Simulation summary

formula	system	functional	remark	result
Sn-alloyed polar Pca2₁ ZrO₂ with Sn on 6.25% of cation sites	(111) film, in-plane biaxial strain +2%, a single quasi-random Zr₃₀Sn₂O₆₄ configuration	PBEsol	not checked against measurements	tr(ε^S)/3 (static, relative) 28.7; static dielectric constant perpendicular to the film plane at constant strain 27.3; ⟨ε_∞⟩ 5.47; ε_aa(0) at fixed strain, a being the long axis 22.3; ε_22^S (static) 31.2; static k value along the polar c axis at fixed strain 32.5
perovskite (BaTiO₃)_8 containing 1 substitutional Ce at Ti positions	R3m, relaxed at zero stress, pseudocubic axes a ≤ b ≤ c, monodomain, mechanically clamped response at 0 K	PBEsol	the same calculation in r2SCAN+rVV10 missed its lab check; the cell is polar, so this may be a frozen ferroelectric's response	average static dielectric constant 33.9; zero-frequency relative permittivity along a 33.9; static dielectric tensor component ε_bb 33.9; static permittivity ε_c 33.9
SrZrO₃ (perovskite, 8 f.u.) with Er-for-Zr substitution (×2) and O vacancy (×1)	most stable configuration found, fully relaxed, Pm symmetry, pseudocubic a ≤ b ≤ c, clamped single-domain values at 0 K	PBEsol	the same calculation in r2SCAN+rVV10 missed its lab check; the cell is polar, so this may be a frozen ferroelectric's response	average static dielectric constant 33.0; zero-frequency relative permittivity along a 40.1; static dielectric tensor component ε_bb 28.9; static permittivity ε_c 30.0
tetragonal P42/nmc Hf₀.₅Zr₀.₅O₂ co-doped with Al on 3.12% of cation sites and H on 1.56% of anion sites	fully relaxed, single Zr₁₆Hf₁₅AlO₆₃H SQS	LDA	the same calculation in r2SCAN+rVV10 missed its lab check; the cell is held, and may deform if free; functionals disagree widely	tr(ε^S)/3 (static, relative) 40.8; smallest principal component of the clamped static dielectric tensor 20.7; intermediate principal value of the clamped static dielectric tensor 50.1; greatest principal value of the static relative permittivity tensor at zero strain change 51.7
polar orthorhombic (Pca21) HfO₂ with Sr on 6.25% of the cation sites and Nb on 12.5% of the cation sites	fully relaxed, single Hf₂₆Nb₄Sr₂O₆₄ SQS	r²SCAN	-	tr(ε^S)/3 (static, relative) 26.5; ε_aa(0) at fixed strain, a being the long axis 21.7; ε_22^S (static) 30.7; static k value along the polar c axis at fixed strain 27.2
cation-anion co-doped m-ZrO₂ (P21/c), Y on 6.25% of cation sites, Cl on 3.12% of anion sites	fully relaxed, single Zr₃₀Y₂O₆₂Cl₂ SQS	LDA	-	tr(ε^S)/3 (static, relative) 19.8; smallest principal component of the clamped static dielectric tensor 16.6; intermediate principal value of the clamped static dielectric tensor 20.7; greatest principal value of the static relative permittivity tensor at zero strain change 22.1
(111)-oriented SrZrO₃/BaZrO₃ perovskite superlattice	1 and 1 cation planes in turn, stress-free, space group Pmn21, pseudocubic axes a ≤ b ≤ c, single domain at 0 K and fixed strain	PBEsol	not checked against measurements; the cell is polar, so this may be a frozen ferroelectric's response	average static dielectric constant 42.6; out-of-plane static relative permittivity 46.1; zero-frequency relative permittivity along a 43.1; static dielectric tensor component ε_bb 42.4; static permittivity ε_c 42.4
tetragonal P42/nmc Hf₀.₅Zr₀.₅O₂ co-doped with Sc on 3.12% of cation sites and F on 1.56% of anion sites	fully relaxed, single Zr₁₆Hf₁₅ScO₆₃F SQS	r2SCAN+rVV10	this method missed its lab check; functionals disagree widely	tr(ε^S)/3 (static, relative) 66.1; smallest principal component of the clamped static dielectric tensor 17.8; intermediate principal value of the clamped static dielectric tensor 81.2; greatest principal value of the static relative permittivity tensor at zero strain change 99.3
monoclinic Hf₀.₅Zr₀.₅O₂, space group P21/c, with Mg on 3.12% and Ta on 6.25% of cation sites	fully relaxed, single Zr₁₅Hf₁₄Ta₂MgO₆₄ SQS	PBEsol	-	tr(ε^S)/3 (static, relative) 19.9; smallest principal component of the clamped static dielectric tensor 16.2; intermediate principal value of the clamped static dielectric tensor 20.6; greatest principal value of the static relative permittivity tensor at zero strain change 22.7
monoclinic (P21/c) HfO2 with Al on 3.12% of the cation sites, Y on 3.12% of the cation sites and compensating vacancies on 1.56% of the O sites	stress-free, one quasi-random Hf30AlYO63 cell	PBEsol	-	tr(ε^S)/3 (static, relative) 18.5; smallest principal component of the clamped static dielectric tensor 15.7; intermediate principal value of the clamped static dielectric tensor 19.6; greatest principal value of the static relative permittivity tensor at zero strain change 20.3
germanium-doped tetragonal-phase Hf₀.₇₅Zr₀.₂₅O₂ (P42/nmc), doping level 3.12% of cation sites	fully relaxed, single Hf₂₃Zr₈GeO₆₄ SQS	r²SCAN	the same calculation in r2SCAN+rVV10 missed its lab check; functionals disagree widely	tr(ε^S)/3 (static, relative) 93.9; smallest principal component of the clamped static dielectric tensor 17.9; intermediate principal value of the clamped static dielectric tensor 113.5; greatest principal value of the static relative permittivity tensor at zero strain change 150.4
Si-doped m-Hf₀.₂₅Zr₀.₇₅O₂ (P21/c), 3.12 cat% Si	fully relaxed, single Zr₂₄Hf₇SiO₆₄ SQS	HSE06	-	tr(ε^S)/3 (static, relative) 18.4; smallest principal component of the clamped static dielectric tensor 15.6; intermediate principal value of the clamped static dielectric tensor 18.8; greatest principal value of the static relative permittivity tensor at zero strain change 20.6
monoclinic P21/c Hf₀.₅Zr₀.₅O₂ with 6.25% cation-site Tm doping and 1.56% of O sites vacant for charge compensation	fully relaxed, single Hf₁₅Zr₁₅Tm₂O₆₃ SQS	r2SCAN+rVV10	-	tr(ε^S)/3 (static, relative) 18.0; smallest principal component of the clamped static dielectric tensor 15.2; intermediate principal value of the clamped static dielectric tensor 18.7; greatest principal value of the static relative permittivity tensor at zero strain change 20.1
tetragonal (P42/nmc) Hf0.5Zr0.5O2 with Y on 12.5% of the cation sites and F on 6.25% of the anion sites	stress-free, one quasi-random Hf14Zr14Y4O60F4 cell	r²SCAN	the same calculation in r2SCAN+rVV10 missed its lab check; the tetragonal cell is distorted, and is tetragonal only on average; the cell is held, and may deform if free; linear only in small fields; functionals disagree widely	tr(ε^S)/3 (static, relative) 45.0; smallest principal component of the clamped static dielectric tensor 19.5; intermediate principal value of the clamped static dielectric tensor 56.2; greatest principal value of the static relative permittivity tensor at zero strain change 59.3
TiO₂ (anatase, 16 f.u.) with Er on 1 of the Ti sites and F on 1 of the O sites	lowest-energy configuration found, zero stress, SG Pm, ideal anatase axes a ≤ b, single-domain, 0 K, strain held fixed	r2SCAN+rVV10 with PBEsol's Born charges and ε∞	this method missed its lab check; functionals disagree over twofold along one direction; functionals disagree on whether it's polar; the cell is polar, so this may be a frozen ferroelectric's response	average static dielectric constant 48.8; zero-frequency relative permittivity along a 50.4; static dielectric tensor component ε_bb 69.7; static permittivity ε_c 26.2
tetragonal (P42/nmc) ZrO2 with Ho on 6.25% of the cation sites and compensating vacancies on 1.56% of the O sites	stress-free, one quasi-random Zr30Ho2O63 cell	HSE06	the same calculation in r2SCAN+rVV10 missed its lab check	tr(ε^S)/3 (static, relative) 43.7; smallest principal component of the clamped static dielectric tensor 20.9; intermediate principal value of the clamped static dielectric tensor 54.0; greatest principal value of the static relative permittivity tensor at zero strain change 56.3
monoclinic (P21/c) Hf0.25Zr0.75O2 with Gd on 6.25% of the cation sites and compensating vacancies on 1.56% of the O sites	stress-free, one quasi-random Zr23Hf7Gd2O63 cell	r²SCAN	-	tr(ε^S)/3 (static, relative) 19.3; smallest principal component of the clamped static dielectric tensor 16.4; intermediate principal value of the clamped static dielectric tensor 19.9; greatest principal value of the static relative permittivity tensor at zero strain change 21.6
HfO₂ (polar orthorhombic Pca2₁) doped with Mg on 6.25% of the cation sublattice and charge-balanced by vacancies on 3.12% of O sites	(111) film, in-plane biaxial strain -2%, a single quasi-random Hf₃₀Mg₂O₆₂ configuration	LDA	not checked against measurements	tr(ε^S)/3 (static, relative) 20.6; static dielectric constant perpendicular to the film plane at constant strain 22.3; ⟨ε_∞⟩ 5.01; ε_aa(0) at fixed strain, a being the long axis 17.9; ε_22^S (static) 21.1; static k value along the polar c axis at fixed strain 22.9
Pb-doped Sr₄Ti₃O₁₀ (Ruddlesden-Popper phase, 4 Sr replaced per 2 formula units)	most stable configuration found, fully relaxed (zero stress), space group P1, RP cell axes ordered a ≤ b, single domain, clamped, 0 K	r2SCAN+rVV10 with PBEsol's Born charges and ε∞	this method missed its lab check; the cell is polar, so this may be a frozen ferroelectric's response; its symmetry isn't settled	average static dielectric constant 86.5; zero-frequency relative permittivity along a 130; static dielectric tensor component ε_bb 38.5; static permittivity ε_c 91.1
t-HfO₂:Ho (P42/nmc) with 18.8% Ho on the cation sublattice and 4.69% charge-compensating V_O on the O sublattice	fully relaxed, single Hf₂₆Ho₆O₆₁ SQS	PBEsol	the same calculation in r2SCAN+rVV10 missed its lab check; the tetragonal cell is distorted, and is tetragonal only on average; linear only in small fields; nearer to cubic than to tetragonal	tr(ε^S)/3 (static, relative) 31.2; smallest principal component of the clamped static dielectric tensor 26.6; intermediate principal value of the clamped static dielectric tensor 28.5; greatest principal value of the static relative permittivity tensor at zero strain change 38.4
Sr₄Ti₃O₁₀:La,Sc (RP structure, 1 La_Sr and 1 Sc_Ti per 2 f.u.)	most stable configuration found, fully relaxed (zero stress), space group P1, RP cell axes ordered a ≤ b, single domain, clamped, 0 K	LDA	the same calculation in r2SCAN+rVV10 missed its lab check; the Ruddlesden-Popper cell can't hold tilts that may lower it; the cell is polar, so this may be a frozen ferroelectric's response	average static dielectric constant 71.4; zero-frequency relative permittivity along a 99.2; static dielectric tensor component ε_bb 85.0; static permittivity ε_c 30.0
polar orthorhombic (Pca21) ZrO₂ with La on 9.38% of the cation sites and V on 9.38% of the cation sites	fully relaxed, single Zr₂₆La₃V₃O₆₄ SQS	r²SCAN	the polar phase is strongly distorted	tr(ε^S)/3 (static, relative) 36.0; ε_aa(0) at fixed strain, a being the long axis 24.2; ε_22^S (static) 36.1; static k value along the polar c axis at fixed strain 47.9
Ti-doped m-Hf₀.₅Zr₀.₅O₂ (P21/c), 12.5 cat% Ti	epitaxial constraint: polar phase (001), biaxial strain -2%, orientation of lowest energy for this phase, 1 SQS, Hf₁₄Zr₁₄Ti₄O₆₄	r2SCAN+rVV10	not checked against measurements	tr(ε^S)/3 (static, relative) 20.0; static relative permittivity perpendicular to the film plane, strain held fixed, long axis along the normal and twofold axis lying in the plane 16.3; ⟨ε_∞⟩ 5.02; smallest principal component of the clamped static dielectric tensor 15.8; intermediate principal value of the clamped static dielectric tensor 21.7; greatest principal value of the static relative permittivity tensor at zero strain change 22.4
halite-structure MgO with 2 Sc at Mg sites plus 1 Mg vacancy, 16 formula units per cell	lowest arrangement found, stress-free, space group Fmm2, pseudocubic axes a ≤ b ≤ c, single domain at 0 K and fixed strain	LDA	the same calculation in r2SCAN+rVV10 missed its lab check; r2SCAN+rVV10 misses the rise in permittivity seen in real (Be,Mg)O films	average static dielectric constant 11.3; zero-frequency relative permittivity along a 11.1; static dielectric tensor component ε_bb 11.1; static permittivity ε_c 11.6